Within r2SCAN+rVV10, (100)-oriented t-HfO2 (P42/nmc) between two ruthenium (0001) electrodes shorted together (8 cation planes thick, clamped to the polar phase's lattice, pseudocubic indices, fourfold axis in the plane along the polar phase's long axis, hcp Ru strained to fit the film, abrupt single-domain model) (remark: not checked against measurements) is found to have a lowest eigenvalue of the in-plane strain tensor of the electrode matched to the film (tension positive) of -6.4 % and a max. principal electrode strain for lattice matching to the film (tensile > 0) of 2.2 %. Within r2SCAN+rVV10, a short-circuited WN(0001)/Al0.86Sc0.14N(0001)/WN(0001) capacitor with a wurtzite film and W-terminated electrodes (8 cation layers, cation-ordered alloy with the minority species in zigzag chains, NiAs-structured WN strained into lattice match with the film, sharp-interface monodomain model) (remark: not checked against measurements) is found to have a lowest eigenvalue of the in-plane strain tensor of the electrode matched to the film (tension positive) of -1.3 % and a max. principal electrode strain for lattice matching to the film (tensile > 0) of -1.0 %.